DFT results

crystal, space group, case, theory, result
OsPTi, P6̄2m, -3% (101̄0) biaxial strain, PBEsol, "energy relative to the unstrained cell 38.07 meV/atom; mean in-plane stress, positive in tension -15.12 GPa"
h-BN, P63/mmc, -2% uniaxial strain along [11-20], GFN1-xTB (tight binding), "energy relative to the unstrained cell 9.193 meV/atom; uniaxial stress, positive in tension -16.18 GPa"
LiAgNb2O6, R3, +3.6% biaxial strain in the (0001) plane, PET-OMAD-S (machine-learned potential), "energy relative to the unstrained cell 27.25 meV/atom; mean in-plane stress, positive in tension 9.660 GPa"
AsGa₆P₅, Pmm2, +1.6% (100) biaxial strain, PBE, "energy relative to the unstrained cell 5.121 meV/atom; mean in-plane stress, positive in tension 2.514 GPa"
alpha-PbO2-type titanium(IV) oxide, -, uniaxially strained by -3% along [010], Buckingham (force field), "energy relative to the unstrained cell 6.809 meV/atom; uniaxial stress, positive in tension -7.318 GPa"
Cs₂F₂H₂Mg, I4/mmm, uniaxially strained by +3% along [001], LDA, "energy relative to the unstrained cell 1.857 meV/atom; uniaxial stress, positive in tension 1.040 GPa"
Ag₃Ir₂LiO₆, C2/m, uniaxially strained by -1% along [010], MACE-MPA-0 (machine-learned potential), "energy relative to the unstrained cell 0.360 meV/atom; uniaxial stress, positive in tension -0.864 GPa"
ordered NiSi₀.₂₅Ge₀.₇₅, Cm, uniaxially strained by -2.4% along [100], PET-OMat-S (machine-learned potential), "energy relative to the unstrained cell 3.363 meV/atom; uniaxial stress, positive in tension -3.415 GPa"
CNZr₂, R3̄m, -0.5% (0001) biaxial strain, PET-MAD-S 1.6 (machine-learned potential), "energy relative to the unstrained cell 0.911 meV/atom; mean in-plane stress, positive in tension -2.322 GPa"
BaSrTi2O6, Cm, +1.5% biaxial strain in the (001) plane, MACE-MPA-0 (machine-learned potential), "energy relative to the unstrained cell 1.890 meV/atom; mean in-plane stress, positive in tension 1.651 GPa"
Al₂Ga₂PSb₃, P3m1, -1.5% (0001) biaxial strain, PBEsol, "energy relative to the unstrained cell 5.047 meV/atom; mean in-plane stress, positive in tension -2.036 GPa"
wurtzite GaP, P63mc, "-2.4% uniaxial strain along [0001], other dimensions held", MACE-MPA-0 (machine-learned potential), "energy relative to the unstrained cell 7.273 meV/atom; uniaxial stress, positive in tension -4.679 GPa"